Computed values

compound	symmetry	system	functional	remark	highest optical phonon frequency at Γ [1/cm]
monoclinic ordered Sr₀.₅Ca₀.₅N₂	C2	-	DFT-PBEsol	without LO-TO splitting	1591
rhombohedral Fe₁₇Lu₂	R3̄m	-	MACE-MPA-0 (machine-learned potential)	without LO-TO splitting	256
Sc3Ir2Mg3	P-62m	-	hybrid DFT (HSE06)	without LO-TO splitting	289
AgCu2BiSe4	I-42m	-	SevenNet-l3i5 (machine-learned potential)	without LO-TO splitting	182
cubic Pt₃Ta	Pm3̄m	-	DFT-PBEsol	without LO-TO splitting	162
La2TaNbO8	C2	-	SevenNet-l3i5 (machine-learned potential)	without LO-TO splitting	773
monoclinic C₅Si₃TaZr	Cm	-	SevenNet-l3i5 (machine-learned potential)	without LO-TO splitting	796
monoclinic ordered Mg₂Cd₀.₅Hg₀.₅CuSe₄	Pm	-	PET-MAD-S 1.6 (machine-learned potential)	without LO-TO splitting	323
tetragonal CoLaSb	I4₁md	-	SevenNet-l3i5 (machine-learned potential)	doubtful: it relaxed to a cell whose proportions differ from the given one's by over 8%; without LO-TO splitting	210
Zn3InAlSe6	R3	-	MACE-MPA-0 (machine-learned potential)	without LO-TO splitting	334
V5RhCd2	P-4m2	-	MACE-MPA-0 (machine-learned potential)	without LO-TO splitting	215
C18H14O2S2	P-1	at 2 GPa	rVV10	without LO-TO splitting	3143